DFT results

GGA-PBEsol predicts that orthorhombic HgZn<sub>4</sub>Te<sub>5</sub> [Imm2] (remark: doubtful) has an average electronic part of the relative permittivity of 10.24, a Tr(κ<sub>L</sub>)/3 at 300 K of 3.510 W m-1 K-1, an isotopically pure lattice thermal conductivity κ<sub>pure</sub> at 300 K, averaged over x, y and z of 3.560 W m-1 K-1 and an isotropically averaged refractive index n(λ → ∞) of 3.200.
EV93 gives monoclinic YAgS<sub>2</sub> [C2] an average electronic part of the relative permittivity of 6.743 and an isotropically averaged refractive index n(λ → ∞) of 2.597.
GGA-PBEsol predicts that SnGe4O9 [C2] has an average electronic part of the relative permittivity of 4.154 and an isotropically averaged refractive index n(λ → ∞) of 2.038.
r²SCAN gives Zn2Ge2P3Bi [C2] (remark: doubtful) an average electronic part of the relative permittivity of 14.25 and an isotropically averaged refractive index n(λ → ∞) of 3.775.
GGA-PBEsol gives hexagonal zinc(II) selenide ([11-20] axis strained uniaxially by +1%) (remark: doubtful) an average electronic part of the relative permittivity of 7.253 and an isotropically averaged refractive index n(λ → ∞) of 2.693. Measurements on unstrained ZnSe (F-43m) find an electronic permittivity of 5.8. Measurements on unstrained ZnSe (cubic, F-43m) find a refractive index of 2.6 (single crystal, at 633 nm).
GGA-PBEsol gives tetragonal B<sub>4</sub>P<sub>2</sub>AsSb [P-4m2] (remark: doubtful) an average electronic part of the relative permittivity of 10.38 and an isotropically averaged refractive index n(λ → ∞) of 3.223.
SG4 gives Al4NP3 [P-4m2] (remark: doubtful) an average electronic part of the relative permittivity of 8.898 and an isotropically averaged refractive index n(λ → ∞) of 2.983.
GGA-PBEsol gives Be3CdSe2Te2 [C2] an average electronic part of the relative permittivity of 7.417 and an isotropically averaged refractive index n(λ → ∞) of 2.724.
N12 gives monoclinic Be<sub>2</sub>Si<sub>2</sub>P<sub>3</sub>As [C2] (remark: doubtful) an average electronic part of the relative permittivity of 9.293 and an isotropically averaged refractive index n(λ → ∞) of 3.049.
GGA-PBEsol gives orthorhombic Rb<sub>2</sub>Na<sub>2</sub>HfS<sub>4</sub> [C222] an average electronic part of the relative permittivity of 3.197 and an isotropically averaged refractive index n(λ → ∞) of 1.788.
GGA-PBEsol predicts that orthorhombic SrCaHgF<sub>6</sub> [Imm2] has an average electronic part of the relative permittivity of 2.715 and an isotropically averaged refractive index n(λ → ∞) of 1.648.
GGA-PBEsol predicts that BaZnO2 [P3121] has an average electronic part of the relative permittivity of 4.267, an isotropically averaged refractive index n(λ → ∞) of 2.066 and a linear birefringence (e-ray index minus o-ray index) of 0.010.
GGA-PBEsol gives K2Pd3Se4 [Fmmm] (remark: doubtful) an average electronic part of the relative permittivity of 8.669 and an isotropically averaged refractive index n(λ → ∞) of 2.944.
GGA-PBEsol predicts that triclinic Ge<sub>4</sub>RuP<sub>4</sub> [P1] (remark: doubtful) has an average electronic part of the relative permittivity of 17.75 and an isotropically averaged refractive index n(λ → ∞) of 4.214.
r²SCAN gives monoclinic Hg<sub>2</sub>MoWO<sub>8</sub> [C2] an average electronic part of the relative permittivity of 4.837 and an isotropically averaged refractive index n(λ → ∞) of 2.199.
r²SCAN gives tetragonal CaSnAs<sub>2</sub> [I-42d] (remark: doubtful) an average electronic part of the relative permittivity of 9.201 and an isotropically averaged refractive index n(λ → ∞) of 3.033.